Calculated properties

We ran DFT (PBEsol) on the band of the torsion of OH bonded to Si (one mode per cell) at the reacting site before the step O-HfBr3* + H → O-HfBr2* + HBr (earlier: HfBr4 binds at O-H and loses Br as HBr) on α-cristobalite SiO2(101) with 4.9 single silanols per nm² (1.6 nm² cell) (remark: such values missed their lab check in r2SCAN+rVV10) and found that its harmonic wavenumber is 512 cm-1.

When Ga_Al at the Al core of the 30° Shockley partial dislocation in aluminum antimonide in F-43m (Burgers vector 1/6⟨112⟩, line along ⟨110⟩, glide plane (111), core structure: glide set, with its core atoms paired along the line, one defect per 17.5 Å of line) is calculated with r2SCAN meta-GGA, the distance from Ga to its nearest atom (at the core, charge 0) is 2.55 Å, the Löwdin charge of Ga (at the core, charge 0) is -0.24 e, the distance of its best site from the core's centre (charge 0) is 0.6 Å and the excess Voronoi volume of its best site in the clean core (charge 0) is -3.7 %.

When an N atom (bonded to 3 C; one of 2 alike) of intact adsorbed 1,3-dimethylimidazol-2-ylidene on hydroxylated anatase TiO2(001), with 4.7 terminal OH per nm² (coverage 0.78 per nm²) is calculated with HSE06 ΔSCF on r2SCAN+rVV10 geometries (remark: not checked against measurements; the real surface's full reconstruction is left out; at best metastable, as a reacted form is lower), the core-level N 1s binding-energy shift (relative to N bonded to 3 C in gaseous IMe) is 0.67 eV.

We ran r2SCAN+rVV10 on H2/hydroxylated bixbyite Y2O3(111), bridging OH density 3.1 nm⁻² (adsorbed without dissociation, 0.52/nm²) and found that its net Bader charge on the adsorbate is -0.01 e and its vacuum level shift on adsorption is -0.02 eV.

When Ti_Hf-H_i in hafnon (hafnium silicate) (net charge +1 e) is calculated with r2SCAN meta-GGA (remark: such values missed their lab check), the initial-state O 1s binding-energy shift from the perfect crystal (one atom 1.3 Å from the defect's centre) is 2.22 eV, the initial-state O 1s binding-energy shift from the perfect crystal (one atom 1.8 Å from the defect's centre) is 0.49 eV, the initial-state O 1s binding-energy shift from the perfect crystal (one atom 1.9 Å from the defect's centre) is 0.34 eV, the initial-state O 1s binding-energy shift from the perfect crystal (one atom 2.2 Å from the defect's centre) is 0.26 eV, the initial-state O 1s binding-energy shift from the perfect crystal (one atom 2.5 Å from the defect's centre) is 0.44 eV and the initial-state O 1s binding-energy shift from the perfect crystal (one atom 2.8 Å from the defect's centre) is 0.58 eV.

When N_O-N_O in monoclinic zirconia (charge -1, spin 1/2, on the O site with 4 Zr at a mean 2.21 Å and the O site with 4 Zr at a mean 2.21 Å, about Ci symmetry, nucleus: Zr with 6 O at 2.07 to 2.27 Å and 1 N at 2.27 Å, 2.27 Å from the atom with the most spin, mean of 2 alike) is calculated with HSE06 hybrid DFT (remark: this charge is never the stable one; the isotropic part is numerically unsure by about 3 MHz; the isotropic part lacks core polarization), the principal ⁹¹Zr hyperfine value (smallest in size) is -9.44 MHz, the principal ⁹¹Zr hyperfine value (middle in size) is -9.70 MHz and the principal ⁹¹Zr hyperfine value (largest in size) is -19.3 MHz.

When an In atom (neighbours O at 2.18, 2.20, 2.22, 2.26 and 2.32 Å; H at 1.78 Å; nearest metal In at 3.08 Å; 1.78 Å from the defect) at interstitial H (charge -1; as H on metal; nearest metals In at 1.8 Å, In at 2.3 Å, In at 2.5 Å, In at 3.1 Å and In at 3.1 Å) in amorphous ternary oxide containing indium and zinc in a mole ratio of 5 to 1 is calculated with r2SCAN meta-GGA (remark: not checked against measurements; a learned potential made the glass; usually not the lowest form at this charge; includes a lasting rearrangement of the glass; without the cell's charged background, about 0.2 eV higher per unit of positive charge; with the core hole its sign may differ), the initial-state In 1s binding-energy shift (relative to its element's mean in the defect-free film) is 0.33 eV and the initial-state In 1s binding-energy shift (relative to the same atom without the defect) is -0.17 eV.

When the reaction Ti(CH3)2Cp2* → Ti(CH3)Cp2* + CH3* on Si-terminated C54-TiSi2(111) precovered with 13.2 H per nm² (periodic surface cell of 1.82 square nanometres) is calculated with rev-vdW-DF2 (remark: this method missed its lab check on clean surfaces' barriers; the layer has a lower arrangement that the search missed; the surface itself rearranges; counts from the reactant's rearranged layer; the top may be too high, as its layer is in a higher form than the reactant's; the search may have missed a lower arrangement of the layer; may include a further rebuilding of the surface; any barrier to entering the layer is left out; only an estimate, as no saddle converged), the energy of the transition state relative to the gas-phase reactant is 0.20 eV.

When Al_Hf-Al_Hf in monoclinic hafnium oxide in P2_1/c (most favourable atomic arrangement for each defect charge) is calculated with DD-r2SCAN (remark: not checked against measurements), the relaxation volume (charge 0) is -8.5 Å³, the slope of the formation energy with tensile biaxial strain in the (001) plane (charge 0) is 403 meV/% and the slope of the formation energy with tensile strain under uniaxial stress along [100] (charge 0) is 77 meV/%.

When F diffusing interstitially in palladium in Fm-3m (p(HF) = p(H2) = 1 bar, assuming a dilute solution and no compound formation) is calculated with PBEsol + harmonic transition-state theory on rescaled r2SCAN geometries and vibrations (remark: not checked against measurements; run without spin, though r2SCAN would give the crystal moments), the log10 of the permeability in atoms/(m s) (100 °C) is -46.1, the log10 of the permeability in atoms/(m s) (400 °C) is -17.3 and the log10 of the permeability in atoms/(m s) (800 °C) is -3.9.

We ran harmonic transition-state theory on RPBE//rev-vdW-DF2 on the reaction Rh(hfac)(CO)2* → Rh(hfac)(CO)* + CO* on Rh(211) precovered with 5.6 NH per nm² (1.78 nm² cell, hfac: hexafluoroacetylacetonate) (remark: may be too fast, as any rise to the separated fragments isn't counted; the reactant is unbound in this method, so this means little) and found that its log10 of the forward rate constant in s⁻¹ (200 °C) is 13.0, its log10 of the forward rate constant in s⁻¹ (300 °C) is 13.1 and its log10 of the forward rate constant in s⁻¹ (400 °C) is 13.1.

We ran optB88-vdW//rev-vdW-DF2 on Si2H6* → 2 SiH3* on Si-terminated tetragonal MoSi2(112) with 16.9 F/nm² preadsorbed (periodic surface cell of 1.24 square nanometres) (remark: the same calculation in rev-vdW-DF2 missed its lab check on clean surfaces' barriers; the surface itself rearranges; the layer has a lower arrangement that the search missed; the layer rearranges into a higher form than its reference, and a lower one may exist; may include a further rebuilding of the surface; only an estimate, as no saddle converged) and found that its activation barrier from the adsorbed reactant is 3.77 eV.

When an O atom (bonded to 3 Ga; 2.67 Å from the defect) at interstitial H (charge -1; as a hydroxyl; nearest metals Zn at 2.4 Å, Ga at 2.4 Å, Ga at 2.4 Å, Ga at 2.5 Å and Ga at 2.7 Å) in a-InGaZnO (In:Ga:Zn = 1:4:1) is calculated with HSE06 on r2SCAN geometries (remark: such values missed their lab check; a learned potential made the glass; metals trap two of the electrons, and in HSE06 such forms are almost never as stable as charge +1; includes a lasting rearrangement of the glass), the quadrupole coupling C_Q of ¹⁷O is 4.83 MHz.

When the gas-phase dissociation GaCp3 → GaCp2 + Cp is calculated with ωB97M-V//ωB97X-D3(BJ) (remark: not checked against measurements), the bond dissociation energy at 0 K is 2.52 eV.

When the reaction Mo(HBr)NBr2* → MoNBr2* + HBr* on Mo/N-terminated β-Mo2N(001) is calculated with harmonic transition-state theory on RPBE//rev-vdW-DF2 (remark: the saddle has no imaginary mode on a rigid slab), the log10 of the backward rate constant in s⁻¹ (300 °C, per site at unit coverages) is 10.2.

When the reaction AlCl2* → AlCl* + Cl* (decomposition of an adsorbed fragment; the group's Cl moves to a surface Si atom that is two bonds from its site, and its Al atom bonds to a surface Si atom that is bonded to its site) at the two atoms of one dimer (Si-AlCl2 and Si-Cl) on otherwise clean Si0.5Ge0.5(001)-2×1, strained to the lattice of Si (−2.0%) (2.36 nm² cell) is calculated with transition-state theory on HSE06-D3(BJ)//r2SCAN+rVV10 (remark: r2SCAN+rVV10 missed its lab check on barriers; one random arrangement of the alloy; the surface rearranged as it relaxed), the log10 of the rate constant of crossing the barrier in s⁻¹ (400 °C) is 11.0, the log10 of the rate constant of crossing the barrier in s⁻¹ (600 °C) is 11.2, the log10 of the rate constant of crossing the barrier in s⁻¹ (800 °C) is 11.3 and the log10 of the rate constant of crossing the barrier in s⁻¹ (1000 °C) is 11.4.

We ran r2SCAN ΔSCF on r2SCAN+rVV10 geometries on a C atom (bonded to 3 H and Si; one of 2 alike) of intact adsorbed SiH2Me2 on bare (111)-oriented copper surface (adsorbed at an areal density of 1.14/nm²) (remark: its lab check passed, but had no case like this) and found that its core-level C 1s binding energy (from the Fermi level, calibrated to one measured line) is 284.04 eV.

When a gain peak (mostly the rock of CH3 bonded to O) in the infrared difference spectrum (after less before, reacting groups only, field normal to the surface, 20 cm-1 line width) of the step Si-H* + Hf(OMe)4 → Si-Hf(OMe)3* + MeOH on H–Si(100)(2×1) with one Si–H bond per dimer atom (slab model with a cell area of 1.2 nm²) is calculated with r2SCAN+rVV10 (remark: not checked against measurements; the product may have lower forms), the infrared intensity gained (per cell, as that of one line of the same height) is 8.6 km/mol.

When the TiI4 + H → TiI3 + HI reaction with all species adsorbed on Si/Ti-terminated Ti5Si3(0001) is calculated with r2SCAN+rVV10//rev-vdW-DF2 (remark: this method puts whole depositions too far uphill; run without spin, with rev-vdW-DF2's change with spin added; the program warned about an electronic state), the reaction energy (each species adsorbed separately) is 1.37 eV.

We ran transition-state theory with Eckart tunneling on r2SCAN-D4//ωB97X-D3(BJ) on the gas-phase conversion of SnCl4 to Sn(SiCl3)Cl3 via silylation by Si2Cl6 with release of SiCl4 (remark: not checked against measurements) and found that its log10 of the rate constant in cm³ molecule⁻¹ s⁻¹ (100 °C, high-pressure limit) is -51.4, its log10 of the rate constant in cm³ molecule⁻¹ s⁻¹ (200 °C, high-pressure limit) is -43.8, its log10 of the rate constant in cm³ molecule⁻¹ s⁻¹ (300 °C, high-pressure limit) is -38.8 and its log10 of the rate constant in cm³ molecule⁻¹ s⁻¹ (400 °C, high-pressure limit) is -35.2.

When As_N-Zn_Ga in α-gallium nitride (charge state 0, total spin 1/2, point group approx. Cs) is calculated with HSE06 hybrid DFT, the net spin on all the As atoms is 0.47 electrons, the net spin on all the Ga atoms is 0.05 electrons, the net spin on all the N atoms is 0.38 electrons and the net spin on all the Zn atoms is 0.10 electrons.

We ran HSE06 on r2SCAN geometries on a Zn atom (bonded to 4 O; 2.81 Å from the defect) at interstitial H (charge +1; as a hydroxyl; nearest metals Zn at 2.4 Å, Zn at 2.5 Å, Zn at 2.6 Å, Zn at 2.8 Å and Zn at 2.8 Å) in amorphous Ga-Zn oxide (Ga:Zn = 1:5) (remark: such values missed their lab check; a learned potential made the glass) and found that its quadrupole coupling C_Q of ⁶⁷Zn is 11.7 MHz.

When zinc blende GaN co-doped with 4.17% Zn and 4.17% Sn on the cation sites (σ = 0, single SQS configuration, Ga44Zn2Sn2N48) is calculated with DFT-LDA (remark: not checked against measurements), the lattice constant a is 4.479 Å.

When an In atom (neighbours O at 2.09, 2.10, 2.11, 2.14, 2.19 and 2.63 Å; nearest metal In at 3.22 Å; 3.15 Å from the defect) at interstitial H (charge +1; as a hydroxyl; nearest metals Ga at 2.5 Å, In at 2.5 Å, In at 2.6 Å, In at 2.6 Å and In at 3.1 Å) in amorphous ternary oxide containing indium and gallium in a mole ratio of 3 to 1 is calculated with HSE06 on r2SCAN geometries (remark: such values missed their lab check, which had only other elements; a learned potential made the glass), the quadrupole coupling C_Q of ¹¹⁵In is 180 MHz and the field-gradient asymmetry η is 0.25.

When N on O's site next to N on O's site in ZrSiO4 in I41/amd (charge -1, spin 1/2, about C1 symmetry, nucleus: O with 1 Si at 1.63 Å and 2 Zr at 2.13 to 2.26 Å, 2.81 Å from the atom with the most spin) is calculated with PBEsol on HSE06 geometries (remark: this charge is never the stable one), the isotropic ¹⁷O hyperfine coupling a is -2.74 MHz, the axial ¹⁷O hyperfine coupling b (A∥ = a + 2b) is -3.13 MHz and the net spin on the atom (in its Voronoi cell) is 0.018 electrons.

When the reaction HI* + O* → OH* + I* on Al-terminated D023-ZrAl3(110) is calculated with rev-vdW-DF2 (remark: not checked against measurements), the reaction energy (each species adsorbed separately) is -1.40 eV.

We ran ωB97M-V/SMD//B3LYP-D4 on the first intermediate of F⁻ attack on the Si-N bond of the silicon nitride cluster model Si(NH2)3-NH2 in aqueous solution (1 further explicit water, etchant at 1 mol/L, associative path; at this point: adduct) and found that its Si-N Wiberg bond order (bond to the leaving group) is 0.57, its intrinsic atomic orbital charge on the central Si is 1.73 e, its intrinsic atomic orbital charge on the leaving N is -1.00 e and its Si-F Wiberg bond order (new bond) is 0.41.

We ran PBEsol ΔSCF on r2SCAN geometries on Hf on La's site next to N on O's site in hexagonal La2O3 in P-3m1 (charge 0, on the O site with 4 La at 2.37 to 2.45 Å, atom: O with 1 Hf at 2.02 Å and 3 La at 2.47 to 2.65 Å, 2.0 Å from the defect) (remark: such values missed their lab check) and found that its core-level O 1s binding-energy shift (relative to the same site in the perfect crystal) is 0.47 eV and its core-level O 1s binding-energy shift (relative to the mean over O's sites in the perfect crystal) is 0.60 eV.

When Sc diffusion via vacancies in palladium silicide in P-62m (on the Pd sublattice, in a pair with one Pd vacancy) is calculated with RPBE on r2SCAN geometries (remark: the same calculation in r2SCAN missed its lab check), the activation energy of diffusion at a fixed vacancy concentration is 0.99 eV.

When polar o-HfO2 with 12.5% of the cations replaced by Tb and 3.12% of the O sites left vacant as compensation (zero stress, single Hf28Tb4O62 SQS, homogeneous polarization switching via the tetragonal phase) is calculated with DFT (PBEsol) (remark: not checked against measurements), the switching barrier is 38.7 meV per formula unit, the energy of the reversed state relative to the start, with the dopants left in place is 35.2 meV per formula unit and the spontaneous polarization (half the charge switched along c) is 37.6 μC/cm².

When F_O-Sr_Hf in ordered Hf0.5Zr0.5O2 in Pc (polar orthorhombic phase, Hf and Zr in alternate (001) planes, charge 0, spin 1/2, on the O site with 2 Hf and 1 Zr at a mean 2.11 Å, about C1 symmetry, nucleus: Hf with 7 O at 2.09 to 2.19 Å, 2.12 Å from the atom with the most spin) is calculated with r2SCAN on HSE06 geometries (remark: this charge is never the stable one; the defect's images may have set the spin's place; the isotropic part lacks core polarization), the isotropic ¹⁷⁷Hf hyperfine coupling a is -15.5 MHz and the axial ¹⁷⁷Hf hyperfine coupling b (A∥ = a + 2b) is -0.42 MHz.

We ran G0W0@ωB97X-D3(BJ)//ωB97X-D3(BJ) on gaseous Ga(NHMe)3 (name: tris(methylamido)gallium) and found that its binding energy of occupied level 1 (counted from the highest, with levels of like energy grouped) is 8.4 eV.